First-principles data

* NaBeP (space group P63/mmc), (11-20) surface, 3.7 Å film: SOGGA surface energy per unit area 1.0 J m⁻²
* CaYAuSn (space group F-43m), (110) surface, 5.2 Å film: HISS+SOC (remark: doubtful: it includes the strain energy of another functional's geometry) surface energy per unit area 0.7 J m⁻²
* Sc₂ZrO (space group P6₃/mmc), (10-10) surface, 8.2 Å film: DFT-HSE06 (remark: doubtful: it includes the strain energy of another functional's geometry) surface energy per unit area 1.6 J m⁻²
* V2MoO6 (space group P42/mnm), (100) surface, 4.7 Å film: r²SCAN+rVV10 (remark: doubtful: it includes the strain energy of another functional's geometry) surface energy per unit area 1.4 J m⁻²
* BaCuSn2 (space group Cmcm), (001) surface, 9.2 Å film: DFT-r2SCAN surface energy per unit area 0.7 J m⁻²
* YAgS2 (space group C2), (100) surface, 10.0 Å film: DFT-r2SCAN surface energy per unit area 0.6 J m⁻²
* Cd₂OTe (space group I-42d), (110) surface, 8.2 Å film: r²SCAN+rVV10 surface energy per unit area 0.6 J m⁻²
* Co₂CuSn₄ (space group R-3m), (0001) surface, 8.7 Å film: DFT-r2SCAN surface energy per unit area 0.9 J m⁻²
* Ti₂PdCu₂ (space group P4/nmm), (110) surface, 4.5 Å film: DFT-HSE06 (remark: doubtful: it includes the strain energy of another functional's geometry) surface energy per unit area 1.8 J m⁻²
* GaAlP₂ (space group P2₁/m), (001) surface, 12.9 Å film: GAM (remark: doubtful: it includes the strain energy of another functional's geometry) surface energy per unit area 0.3 J m⁻²
* PdAu₄In (space group C2/m), (100) surface, 4.3 Å film: DFT (LDA) (remark: doubtful: it includes the strain energy of another functional's geometry) surface energy per unit area 1.7 J m⁻²
* Nb₅AlSn₂ (space group I4/mcm), (101) surface, 6.9 Å film: HISS (remark: doubtful: it includes the strain energy of another functional's geometry) surface energy per unit area 2.2 J m⁻²
* Cd3HgS2Se2 (space group R3m), (11-20) surface, 10.5 Å film: Stillinger-Weber (force field) surface energy per unit area 0.8 J m⁻²
* RbK₃Na₂As₂ (space group P3m1), (11-20) surface, 13.3 Å film: DFT (LDA) (remark: doubtful: it includes the strain energy of another functional's geometry) surface energy per unit area 0.4 J m⁻²
* Sc2In3 (space group P4/m), (100) surface, 3.5 Å film: HISS (remark: doubtful: it includes the strain energy of another functional's geometry) surface energy per unit area 1.1 J m⁻²
* Ga₅Al₇ (space group C2/m), (100) surface, 19.7 Å film: OFR2 (remark: doubtful: it includes the strain energy of another functional's geometry) surface energy per unit area 0.7 J m⁻²
* Ca₂Au₂Zn (space group P4/mbm), (100) surface, 7.3 Å film: DFT-r2SCAN surface energy per unit area 0.8 J m⁻²
* manganese diantimonide (space group Pa-3), (111) surface, 3.7 Å film: DFT-PBEsol surface energy per unit area 0.6 J m⁻²
* Sr₂ScO₃Cl (space group P4/nmm), (100) surface, 6.1 Å film: MACE-MPA-0 (machine-learned potential) surface energy per unit area 0.8 J m⁻²
* AgSn₂Bi (space group P2₁/m), (001) surface, 11.1 Å film: PET-OMAD-S (machine-learned potential) surface energy per unit area 0.4 J m⁻²
* CoNbGe₂ (space group P4/nmm), (100) surface, 9.2 Å film: PET-OMat-S (machine-learned potential) surface energy per unit area 1.8 J m⁻²
* Ag₃Al (space group C2/m), (100) surface, 4.0 Å film: r²SCAN+SOC (remark: doubtful: it includes the strain energy of another functional's geometry) surface energy per unit area 1.0 J m⁻²
* MgHgO2 (space group C2/c), (001) surface, 5.3 Å film: DFT-PBEsol surface energy per unit area 0.4 J m⁻²
* Y₃Co₂ (space group P-3m1), (0001) surface, 11.6 Å film: DFT-r2SCAN surface energy per unit area 0.8 J m⁻²